DFT results

| Crystal | Space group | Method | Resistivity at 300 K of a square wire 8 nm wide [μΩ cm] |
|---|---|---|---|
| Ni$_3$CdInS$_2$ | No. 166 | GGA-PBEsol | 39.4 |
| Li2AuAl | F-43m | GGA-PBEsol | 17.5 |
| KHf3N4 | R-3m | GGA-PBEsol | 100.3 |
| Li$_2$BeSi | No. 166 | GGA-PBEsol | 41.8 |
| V$_7$Pt | No. 200 | GGA-PBEsol | 66.9 |
| SrTaN$_2$ | No. 194 | GGA-PBEsol | 47.2 |
| SrTl$_2$ | No. 194 | GGA-PBEsol | 76.3 |
| BaRuIrAs$_2$ | No. 119 | GGA-PBEsol | 62.6 |
| Na$_3$Ir$_4$Ge$_4$ | No. 217 | GGA-PBEsol | 124.5 |
| BaCoRuAs2 | I-4m2 | GGA-PBEsol | 55.1 |
| NaSn$_2$P$_2$ | No. 166 | GGA-PBEsol | 102.0 |
| La$_2$MgNi$_2$ | No. 127 | GGA-PBEsol | 54.1 |
| ZrGa3 | I4/mmm | GGA-PBEsol | 29.6 |
| Pd$_2$Zn | No. 139 | GGA-PBEsol | 12.3 |
| BaRh$_2$Si$_2$ | No. 139 | GGA-PBEsol | 26.7 |
| ScTiN$_2$ | No. 166 | GGA-PBEsol | 26.9 |
| Zr$_2$GeSiTe$_2$ | No. 115 | GGA-PBEsol | 106.0 |
| LiPtH2 | R-3m | GGA-PBEsol | 8.6 |
| B20 AuBe | - | GGA-PBEsol | 43.2 |
| LuAu$_2$ | No. 139 | GGA-PBEsol | 22.9 |
| BaPtSn3 | I4mm | GGA-PBEsol | 40.4 |
| Ta$_2$AlC MAX phase | No. 194 | GGA-PBEsol | 18.1 |
| Hf$_2$S | No. 164 | GGA-PBEsol | 34.2 |
| BaAuSi | No. 187 | GGA-PBEsol | 40.8 |
| BaAuTl$_3$ | No. 107 | GGA-PBEsol | 46.3 |
| ScSb | P63/mmc | GGA-PBEsol | 48.4 |
| NaPd2 | Fd-3m | GGA-PBEsol | 25.8 |
| Heusler LiNi$_2$Ge | - | GGA-PBEsol | 19.1 |
| SrRh$_2$B$_2$ | No. 139 | GGA-PBEsol | 47.0 |
| Sc$_2$ON | No. 166 | GGA-PBEsol | 22.4 |
| RbZn$_2$Sb$_2$ | No. 139 | GGA-PBEsol | 34.3 |
| Hf$_2$CBi | No. 194 | GGA-PBEsol | 20.4 |